Computed values

We ran scalar-relativistic MP2 on an isolated pair of neutral Al and Ru atoms (lowest electronic state found, classical scattering by the repulsive part of the potential, by centre-of-mass energy) (remark: not checked against measurements) and found that its diffusion cross section at 100 eV is 3.58 Å². We ran transition-state theory on RPBE//r²SCAN+rVV10 on the reaction SiH2Cl2(g) → SiH2Cl* + Cl* (dissociative adsorption; the two halves go to the two atoms of one dimer) at whichever two nearby dimer atoms give the lowest path (bare Si and bare Si) on clean Si(001)-2×1 at an in-plane strain of +1.5% (surface cell area 2.44 nm²) (remark: r2SCAN+rVV10 missed its lab check on barriers; a barrierless path may exist) and found that its log10 of the reaction rate per free site in s⁻¹ from the gas at 1 Torr and 400 °C is -1.7, its log10 of the reaction rate per free site in s⁻¹ from the gas at 1 Torr and 600 °C is -1.0, its log10 of the reaction rate per free site in s⁻¹ from the gas at 1 Torr and 800 °C is -0.5 and its log10 of the reaction rate per free site in s⁻¹ from the gas at 1 Torr and 1000 °C is -0.1. When an In atom (bonded to 6 O at 2.11 to 2.24 Å) in amorphous In2O3 (defect-free, quenched sample 3) is calculated with r2SCAN meta-GGA (remark: such values missed their lab check, which had only other elements; a learned potential made the glass), the ¹¹⁵In nuclear quadrupole coupling constant (C_Q) is 104 MHz and the η (EFG) is 0.27. When Al-site Ti in AlRu (space group Pm-3m) is calculated with RPBE (remark: not checked against measurements), the defect formation energy relative to the lowest-energy Ti site at the Ru-rich limit where a native defect becomes spontaneous is 0.00 eV, the defect formation energy relative to the lowest-energy Ti site at the Al-rich limit where a native defect becomes spontaneous is 0.00 eV and the E_f − E_f,min for Ti sites at mid-range chemical potentials is 0.00 eV. When substitutional Al on the Ta site in amorphous TaB2 (avg. over sites) is calculated with r2SCAN meta-GGA (remark: not checked against measurements; a learned potential made the glass), the substitutional defect formation energy (bulk Al and bulk Ta reservoirs) is 1.68 eV. When the protolytic ligand substitution of NbCl5(g) with (CH3)3CNH2(g) that produces Nb((CH3)3CNH)Cl4(g) and releases HCl(g) is calculated with transition-state theory with Eckart tunneling on PBE0-D3(BJ)//ωB97X-D3(BJ) (remark: the same calculation in ωB97M-V missed its lab check on rates), the log₁₀[k∞(100 °C)/(cm³ molec⁻¹ s⁻¹)] is -19.0, the log₁₀[k∞(200 °C)/(cm³ molec⁻¹ s⁻¹)] is -18.2, the log₁₀[k∞(300 °C)/(cm³ molec⁻¹ s⁻¹)] is -17.6 and the log₁₀[k∞(400 °C)/(cm³ molec⁻¹ s⁻¹)] is -17.2. We ran B2GP-PLYP-D3(BJ)//ωB97X-D3(BJ) on the gas-phase electron-impact dissociative ionization POBr2 + e⁻ → Br⁺ + POBr + 2e⁻ (remark: not checked against measurements) and found that its thermochemical threshold at 0 K is 12.73 eV. We ran r2SCAN meta-GGA on a Zn atom (bonded to 4 O at 1.90 to 2.08 Å) in amorphous In-Ga-Zn-O (In:Ga:Zn = 3:2:1) (defect-free quenched configuration #1) (remark: such values missed their lab check; a learned potential made the glass) and found that its C_Q(⁶⁷Zn) is 21.2 MHz and its η (EFG) is 0.42. We ran LAK on r²SCAN geometries on an O atom (bonded to 1 In, 1 Ga and 1 Zn; to 2 In, 1 Ga and 1 Zn without the defect; 3.72 Å from the defect) at an O vacancy (charge +2; the missing O was bonded to 1 In and 2 Ga; nearest metals Ga at 1.9 Å, Ga at 2.0 Å, In at 2.4 Å, Ga at 3.3 Å and Ga at 3.5 Å) in low-density amorphous InGaZnO4 (4.75 g/cm³) (remark: such values missed their lab check; a learned potential made the glass) and found that its ¹⁷O NMR quadrupolar coupling parameter C_Q is 3.90 MHz. When the aqueous equilibrium C6H8N3O2⁻ ⇌ C6H7N3O2²⁻ + H⁺ (ligand, in any protonation state: L-histidinate) is calculated with LC-ωPBE-D3(BJ)/SMD//B3LYP-D4 with no outer waters and a literature proton hydration energy (remark: the same calculation in ωB97M-V/SMD missed its lab check; the method's mean absolute error on like measurements is 3.8 log units), the −log₁₀ Ka (T = 25 °C) is 20.7. We ran rev-vdW-DF2 on the band of the torsion of OH bonded to Si (the 3rd highest in wavenumber of 3 such; one mode per cell) at the reacting site after the step O-H* + SiMe2(NMe2)2 → O-SiMe(NMe2)2* + CH4 on α-cristobalite SiO2(101) with 4.9 single silanols per nm² (1.6 nm² cell) (remark: such values missed their lab check in r2SCAN+rVV10; the product may have lower forms; less sure, as it couples to atoms that were held) and found that its harmonic vibrational frequency is 617 cm-1. When the abstraction saddle point of the gas-phase reaction IrCl3 + SiH3 → IrCl2 + SiH3Cl (quartet path) is calculated with ωB97X-D3(BJ), the abs(ν_imag) is 163 cm-1, the d(Ir–Si) of the additional bond between the reactants is 2.56 Å, the order of the additional iridium-silicon bond between the two reacting species from Mayer analysis is 0.53, the net charge of the first reactant fragment from Hirshfeld population analysis is -0.08 e and the net spin population on the first reactant fragment is 3.01.